{"formula": "beta-Ga2O3", "sg": "C2/m", "case": "Li_Ga-Ca_Ga associate, defect charge 0, S = 1/2, Ga positions (4 × O, d_avg = 1.84 Å) and (6 × O, d_avg = 2.00 Å), ~C1 point symmetry", "xc": "HSE", "total spin population on the Ca atoms [electrons]": 0.00, "total spin population on the Ga atoms [electrons]": 0.00, "total spin population on the Li atoms [electrons]": 0.00, "total spin population on the O atoms [electrons]": 1.00}